Simulation summary

At the LAK ΔSCF on r²SCAN geometries level, an O atom (neighbours Zn at 1.98 Å (which has 4 O), In at 2.13 Å (6 O), Ga at 2.18 Å (5 O), In at 2.20 Å (6 O)) in a-InGaZnO₄ model prepared by cooling at 3 K/ps (defect-free quenched configuration #1) (remark: not checked against measurements; a learned potential made the glass) shows an O 1s core-level shift (CLS) from the mean O binding energy in the pristine film of -0.33 eV.

According to LAK ΔSCF on r²SCAN geometries, an O atom (neighbours Zn at 1.88 Å (which has 3 O), In at 2.16 Å (5 O), In at 2.23 Å (6 O), In at 2.51 Å (6 O); 2.62 Å from the defect) at an O vacancy (charge +2; the missing O was bonded to 2 In and 2 Zn; nearest metals In at 2.2 Å, Zn at 2.3 Å, Zn at 2.4 Å, In at 2.6 Å and Zn at 3.4 Å) in amorphous indium zinc oxide with an atomic In:Zn ratio of 1:2 (remark: not checked against measurements; a learned potential made the glass; includes a lasting rearrangement of the glass; without the cell's charged background, about 0.2 eV higher per unit of positive charge) has an O 1s core-level shift (CLS) from the mean O binding energy in the pristine film of 0.35 eV.

According to r²SCAN ΔSCF on r²SCAN+rVV10 geometries, an O atom (bonded to C, and to Hf of the surface) of intact adsorbed acetylacetone (enol) on fluorinated monoclinic HfO2(-111), with 18.3 F per nm² (coverage 0.76 per nm²) (remark: not checked against measurements; the surface is metastable, as it has a lower form; a bond of the surface opens) has a ΔEB(O 1s) vs. C-bound O in Hacac(g) of 2.45 eV, an initial-state part of the O 1s shift (relative to O bonded to C in gaseous Hacac) of 3.59 eV and a final-state (screening) part of the O 1s shift (relative to O bonded to C in gaseous Hacac) of -1.14 eV.

At the HSE06 ΔSCF on r²SCAN geometries level, Ge on Si's site next to interstitial O in diamond cubic Si in Fd-3m (charge 0, atom: O with 2 Si at 1.61 Å, part of the defect) (remark: such values missed their lab check; one k-point can split like atoms by about 0.3 eV) shows an O 1s XPS chemical shift vs. interstitial O (q = 0) of 0.02 eV.

At the r²SCAN ΔSCF on HSE06 geometries level, an O atom (bonded to 2 Ga at 1.92 to 2.06 Å, 1 Zn at 1.98 Å and 1 In at 2.22 Å; 5.9 Å into the amorphous InGaZnO4 from the interface) in a stack of amorphous SiO2 on amorphous InGaZnO4 (model 2) (remark: atoms' shifts narrowly missed their lab check; one small model of the interface) shows an O 1s XPS peak shift towards higher binding energy from the average position inside the amorphous InGaZnO₄ of 0.31 eV.

At the HSE06 ΔSCF on r²SCAN+rVV10 geometries level, an O atom (bonded to C, and to Al of the surface) of intact adsorbed HCOOH on Al₂O₃ (amorphous, 7.2 surface OH per nm²) (at a coverage of 0.90/nm²) (remark: not checked against measurements; one small patch, and a learned potential made the glass; the surface is metastable, as it has a lower form; at best metastable, as a reacted form is lower) shows an O 1s binding energy minus that of O bonded to C in gaseous HCOOH of 0.01 eV.

According to LAK ΔSCF on r²SCAN geometries, an O atom (neighbours Ga at 1.86 Å (which has 4 O), Ga at 1.99 Å (4 O), In at 2.05 Å (4 O); 2.4 Å from the defect) at an O vacancy holding two H (charge 0; as two H on metals; the missing O was bonded to 3 In and 1 Ga; nearest metals In at 2.2 Å, In at 2.2 Å, In at 2.2 Å, Ga at 2.3 Å and In at 3.1 Å) in amorphous oxide with a metal composition of In:Ga:Zn = 4:1:1 (remark: not checked against measurements; a learned potential made the glass) has an O 1s core-level shift (CLS) from the mean O binding energy in the pristine film of 0.21 eV.

According to HSE06 ΔSCF on r²SCAN geometries, an O atom (neighbours Zn at 1.86 Å (which has 3 O), Zn at 1.90 Å (4 O), Zn at 1.94 Å (4 O); 2.72 Å from the defect) at an O vacancy holding one H (charge -1; as H on metal; the missing O was bonded to 1 In, 1 Ga and 1 Zn; nearest metals Ga at 2.1 Å, Zn at 2.3 Å, Zn at 3.1 Å, In at 3.4 Å and Zn at 3.5 Å) in amorphous oxide with a metal composition of In:Ga:Zn = 1:3:6 (remark: not checked against measurements; a learned potential made the glass; it may ionize in a larger cell; metals trap two of the electrons, and in HSE06 such forms are almost never as stable as charge +1; without the cell's charged background, about 0.2 eV higher per unit of positive charge) has an O 1s core-level shift (CLS) from the mean O binding energy in the pristine film of -0.20 eV.

At the r²SCAN ΔSCF on HSE06 geometries level, an O atom (bonded to 2 Si at 1.60 to 1.73 Å with an angle of 159°; 3.3 Å from the defect's centre; at the Si/SiO2 interface at the channel's upper face) at interstitial H (charge -1; 0.4 Å into the Si from the Si/SiO2 interface at the channel's upper face) in a stack of HfO₂-on-SiO₂ dielectric stack on the (001) surface of silicon (remark: atoms' shifts narrowly missed their lab check; one small model of the interface) shows an O 1s core-level shift (CLS) referenced to the mean binding energy within the a-SiO₂ on the channel's upper side in the absence of the defect of -2.27 eV.

At the RPBE ΔSCF on r²SCAN+rVV10 geometries level, an O atom (in C4CoO4; bonded to C; O-C 1.18 Å) of reacted Co2(CO)8 (split into 2 × C4CoO4 (on Co and Si)) on clean CoSi₂(111) with the surface stacking sequence Si/Co/Si (at a coverage of 0.91/nm²) (remark: not checked against measurements; other products may be lower) shows an O 1s core-electron binding energy (CEBE) shift, with the work function of the surface without adsorbate added, vs. the mean CEBE of the inequivalent O atoms attached to C in an isolated Co₂(CO)₈ molecule of -3.53 eV.

According to HSE06 ΔSCF on r²SCAN geometries, an O atom (neighbours Zn at 1.97 Å (which has 3 O), In at 2.24 Å (5 O), In at 2.28 Å (6 O), In at 2.31 Å (5 O); 2.75 Å from the defect) at an O vacancy holding one H (charge +1; as H on metal; the missing O was bonded to 2 In and 1 Zn; nearest metals Zn at 1.9 Å, In at 1.9 Å, In at 2.1 Å, Zn at 3.4 Å and Zn at 3.5 Å) in amorphous indium zinc oxide with an atomic In:Zn ratio of 1:1 (remark: not checked against measurements; a learned potential made the glass; without the cell's charged background, about 0.2 eV higher per unit of positive charge) has an O 1s core-level shift (CLS) from the mean O binding energy in the pristine film of 0.23 eV.

At the PBEsol ΔSCF on r²SCAN geometries level, the vacancy-vacancy pair (V_O–V_O) in alpha-tin(II) oxide in P4/nmm (charge 0, atom: O with 4 Sn at 2.21 to 2.26 Å, 2.6 Å from the defect) (remark: such values missed their lab check) shows an O 1s BE shift vs. pristine crystal of -0.01 eV.

According to r²SCAN ΔSCF, an O atom (neighbours Ga at 1.83 Å (which has 4 O), Zn at 1.99 Å (4 O), In at 2.18 Å (6 O)) in amorphous oxide with a metal composition of In:Ga:Zn = 2:2:1 (defect-free quenched configuration #8) (remark: not checked against measurements; a learned potential made the glass) has an O 1s core-level shift (CLS) from the mean O binding energy in the pristine film of -0.67 eV.

According to PBEsol ΔSCF on HSE06 geometries, an O atom (bonded to 1 Si at 1.62 Å and 2 Sn at 2.10 to 2.19 Å; at the interface) in a stack of amorphous SiO2 on rutile SnO2(101) (remark: atoms' shifts narrowly missed their lab check; one small model of the interface) has a core-level O 1s binding-energy shift (relative to the mean line inside the rutile SnO2) of 0.74 eV, an initial-state part of the O 1s shift (relative to the mean line inside the rutile SnO2) of 0.08 eV and a final-state (screening) part of the O 1s shift (relative to the mean line inside the rutile SnO2) of 0.66 eV.

At the PBEsol ΔSCF on r²SCAN geometries level, substitutional Sb on the Ge site in rutile germanium(IV) oxide (charge +1, atom: O with 2 Ge at 1.89 Å and 1 Sb at 1.96 Å, 2.0 Å from the defect) (remark: such values missed their lab check) shows an O 1s BE shift vs. pristine crystal of 0.71 eV.

At the PBEsol ΔSCF on r²SCAN+rVV10 geometries level, an O atom (in C2H5O3Zn; bonded to C and O) of the adsorbed product of the step O-ZnEt* + O3 → O-Zn(OOOEt)* (earlier: ZnEt2 binds at O-H and loses Et as C2H6) on ZnO(0001) (wurtzite, hydroxylated, 5.6 bridging OH/nm²) (at a coverage of 0.92/nm²) (remark: not checked against measurements; the slab has an unscreened polarization field; the product may have lower forms; less sure, as electrons probably drifted into a level that the hole pulls down) shows an O 1s binding energy shift relative to O bonded to O in gas-phase O₃ of -5.32 eV.

At the HSE06 ΔSCF on r²SCAN geometries level, As on Si's site next to Zr on Si's site in α-quartz SiO2 in P3221 (charge +1, atom: O with 1 As at 1.66 Å and 1 Zr at 2.02 Å, 1.7 Å from the defect) (remark: such values missed their lab check) shows an O 1s BE shift vs. pristine crystal of 1.28 eV.

According to HSE06 ΔSCF on r²SCAN geometries, a vacancy of O next to a vacancy of O in monoclinic ZrO2 in P21/c (charge 0, on the O site with 4 Zr at 2.15 to 2.27 Å, atom: O with 4 Zr at 2.13 to 2.34 Å, 2.5 Å from the defect) (remark: such values missed their lab check) has an O 1s XPS chemical shift vs. the equivalent site in the defect-free crystal of 0.05 eV and an O 1s core-level binding energy shift relative to the average over O sites in the perfect crystal of 0.30 eV.

According to HSE06 ΔSCF on r²SCAN geometries, an O atom (neighbours Ga at 1.86 Å (which has 5 O), Zn at 1.93 Å (4 O), Zn at 1.95 Å (5 O); 3.22 Å from the defect) at an O vacancy (charge +2; the missing O was bonded to 1 Ga and 3 Zn; nearest metals Ga at 2.5 Å, Zn at 2.6 Å, Zn at 2.7 Å, Zn at 2.8 Å and Ga at 3.6 Å) in amorphous gallium zinc oxide with an atomic Ga:Zn ratio of 1:1 (remark: not checked against measurements; a learned potential made the glass; includes a lasting rearrangement of the glass; without the cell's charged background, about 0.2 eV higher per unit of positive charge) has an O 1s core-level shift (CLS) from the mean O binding energy in the pristine film of -1.06 eV.

At the r²SCAN ΔSCF on r²SCAN+rVV10 geometries level, an O atom (in C7H5O2Ru; bonded to C, and to Ru of the surface; one of 2 alike) of reacted RuCpEt(CO)2 (split into C7H5O2Ru (on Ru) and C2H5 (on Ru)) on (2×2)-O/Ru(0001) (0.25 ML, hcp hollow) (at a coverage of 0.99/nm²) (remark: not checked against measurements; other products may be lower) shows a core-level O 1s binding-energy shift (relative to O bonded to C in gaseous RuCpEt(CO)2, after adding the adsorbate-free surface's work function) of -2.44 eV, an initial-state part of the O 1s shift (relative to O bonded to C in gaseous RuCpEt(CO)2, after adding the adsorbate-free surface's work function) of 0.49 eV and a final-state (screening) part of the O 1s shift (relative to O bonded to C in gaseous RuCpEt(CO)2, after adding the adsorbate-free surface's work function) of -2.93 eV.

At the r²SCAN ΔSCF level, an O atom (neighbours Ga at 1.82 Å (which has 4 O), Ga at 1.89 Å (4 O), Zn at 2.01 Å (5 O); 3.13 Å from the defect) at an O vacancy holding one H (charge +1; as H on metal; the missing O was bonded to 3 Ga; nearest metals Ga at 1.8 Å, Ga at 2.3 Å, Ga at 2.8 Å, Ga at 3.0 Å and Ga at 3.1 Å) in amorphous oxide with a metal composition of In:Ga:Zn = 1:4:1 (remark: not checked against measurements; a learned potential made the glass; without the cell's charged background, about 0.2 eV higher per unit of positive charge) shows an O 1s core-level shift (CLS) from the mean O binding energy in the pristine film of -0.26 eV.

At the r²SCAN ΔSCF on HSE06 geometries level, an O atom (bonded to 3 Al at 1.79 to 1.93 Å; 3.6 Å into the amorphous Al2O3 from the interface) in a stack of a-Al₂O₃ on a-InGaZn₄O₇ (remark: atoms' shifts narrowly missed their lab check; one small model of the interface; includes this model's interface dipole) shows an O 1s XPS peak shift towards higher binding energy from the average position inside the amorphous InGaZn₄O₇ of 0.75 eV.

According to HSE06 ΔSCF, an O atom (bonded to 2 Zr at 2.04 to 2.25 Å and 2 Hf at 2.24 to 2.28 Å; 2.3 Å from the defect's centre; 2.4 Å into the orthorhombic Hf0.5Zr0.5O2 from the interface) at an O vacancy (charge 0; 3.0 Å into the orthorhombic Hf0.5Zr0.5O2 from the interface) in a stack of orthorhombic Hf₀.₅Zr₀.₅O₂(100) slab supported on non-crystalline SiO₂ (remark: atoms' shifts narrowly missed their lab check; one small model of the interface; the alloy is an ordered stand-in) has a core-level O 1s binding-energy shift (relative to the mean line inside the orthorhombic Hf0.5Zr0.5O2 without the defect) of 0.22 eV.

According to PBEsol ΔSCF on HSE06 geometries, an O atom (bonded to 2 Hf at 2.03 to 2.07 Å and 1 La at 2.27 Å; bonded to the added La; 2.0 Å into the monoclinic HfO2 from the interface) at an O vacancy with 2 La in place of 2 Hf beside it (charge -2; 1.0 Å into the monoclinic HfO2 from the interface) in a stack of m-HfO₂(001) on a-SiO₂ (remark: atoms' shifts narrowly missed their lab check; one small model of the interface; includes a wider rearrangement of the stack) has an O 1s core-level shift relative to the mean binding energy inside the defect-free monoclinic HfO₂ of -0.96 eV, a frozen-orbital (initial-state) contribution to the O 1s BE shift relative to the mean line of the defect-free monoclinic HfO₂ interior of -0.93 eV and a core-hole screening contribution to the O 1s binding energy shift, referenced to the average over interior sites of defect-free m-HfO₂ of -0.03 eV.

At the HSE06 ΔSCF level, an O atom (bonded to 1 H at 0.96 Å and 1 Si at 1.60 Å with an angle of 119°; 4.8 Å from the defect's centre; 3.5 Å into the amorphous SiO2 from the interface at the Si face (0001) of 4H-SiC) at an O vacancy (charge 0; 3.8 Å into the amorphous SiO2 from the interface at the C face (000-1) of 4H-SiC) in a stack of SiO2 on the polar faces of 4H-SiC (remark: atoms' shifts narrowly missed their lab check; one small model of the interface) shows an O 1s core-level shift (CLS) referenced to the same atom in the defect-free cell of 0.13 eV.

At the r²SCAN ΔSCF on r²SCAN+rVV10 geometries level, an O atom (bonded to 3 Co of the surface) of reacted N2O (split into N2 (on Co) and O (on Co)) on bare Co(0001) (coverage 1.19 per nm²) (remark: not checked against measurements; other products may be lower) shows an O 1s binding energy plus the adsorbate-free surface's work function minus the 1s binding energy of O bonded to N in gaseous N₂O of -7.60 eV, an initial-state term of ΔEB(O 1s) relative to O attached to N in N₂O gas, after adding the work function Φ of the adsorbate-free surface of -2.06 eV and a final-state term of ΔBE(O 1s) vs. O bonded to N in gas-phase N₂O, after adding the work function Φ of the adsorbate-free surface of -5.54 eV.

According to r²SCAN ΔSCF, an O atom (of a hydroxyl; neighbours Zn at 2.00 Å (which has 3 O), Zn at 2.11 Å (4 O), Zn at 2.16 Å (5 O); H at 0.991 Å; 0.99 Å from the defect) at interstitial H (charge -1; as a hydroxyl; nearest metals Zn at 2.3 Å, Zn at 2.6 Å, Zn at 2.6 Å, In at 2.7 Å and Ga at 3.0 Å) in amorphous In-Ga-Zn oxide (In:Ga:Zn = 5:1:3) (remark: a learned potential made the glass; it may ionize in a larger cell; metals trap two of the electrons, and in HSE06 such forms are almost never as stable as charge +1; without the cell's charged background, about 0.2 eV higher per unit of positive charge) has an O 1s core-level shift (CLS) from the mean O binding energy in the pristine film of 0.94 eV.

At the PBEsol ΔSCF on r²SCAN geometries level, the O-O pair (Oᵢ–Oᵢ) in bixbyite diindium trioxide in Ia3̄ (charge -2, atom: O with 1 O at 1.50 Å and 2 In at 2.09 to 2.14 Å, part of the defect) (remark: such values missed their lab check) shows an O 1s BE shift vs. pristine crystal of 0.89 eV.

At the HSE06 ΔSCF on r²SCAN geometries level, an O atom (of a hydroxyl; neighbours Ga at 1.92 Å (which has 4 O), Zn at 2.01 Å (4 O); H at 0.985 Å; 0.99 Å from the defect) at interstitial H (charge -1; as a hydroxyl; nearest metals Ga at 2.4 Å, Zn at 2.5 Å, Zn at 2.5 Å, Zn at 2.6 Å and Zn at 3.0 Å) in amorphous Ga-Zn oxide (Ga:Zn = 1:5) (remark: a learned potential made the glass; it may ionize in a larger cell; metals trap two of the electrons, and in HSE06 such forms are almost never as stable as charge +1; includes a lasting rearrangement of the glass; without the cell's charged background, about 0.2 eV higher per unit of positive charge) shows an O 1s core-level shift (CLS) from the mean O binding energy in the pristine film of 0.78 eV.

According to HSE06 ΔSCF on r²SCAN geometries, substitutional Zn on the Ti site in rutile (titanium(IV) oxide) (charge 0, atom: O with 1 O at 1.48 Å and 3 Ti at 2.08 to 2.22 Å, 4.3 Å from the defect) (remark: such values missed their lab check) has an O 1s BE shift vs. pristine crystal of 2.73 eV.

According to PBEsol ΔSCF on HSE06 geometries, an O atom (bonded to 2 Si at 1.61 to 1.68 Å with an angle of 152°; 3.5 Å from the defect's centre; at the interface) at a Si dangling bond (backed by three Si, a centre of the Pb family) (charge -1; 0.9 Å into the Si from the interface) in a stack of SiO₂-covered Si(110) (model #2) (remark: atoms' shifts narrowly missed their lab check; one small model of the interface) has an O 1s core-level shift (CLS) referenced to the same atom in the defect-free cell of -0.46 eV, an O 1s ΔBE, initial-state part (with defect minus without, same atom) of -0.44 eV and an O 1s chemical shift due to final-state effects, relative to the same atom in the defect-free system of -0.02 eV.

According to HSE06 ΔSCF on r²SCAN geometries, an O atom (neighbours Zn at 1.95 Å (which has 4 O), Zn at 2.13 Å (4 O), In at 2.18 Å (5 O), In at 2.30 Å (6 O); 2.21 Å from the defect) at an O vacancy (charge +2; the missing O was bonded to 1 In and 4 Zn; nearest metals Zn at 2.0 Å, Zn at 2.0 Å, In at 2.3 Å, Zn at 2.8 Å and Zn at 2.9 Å) in amorphous In-Zn oxide (In:Zn = 1:3) (remark: not checked against measurements; a learned potential made the glass; without the cell's charged background, about 0.2 eV higher per unit of positive charge) has an O 1s core-level shift (CLS) from the mean O binding energy in the pristine film of 0.25 eV.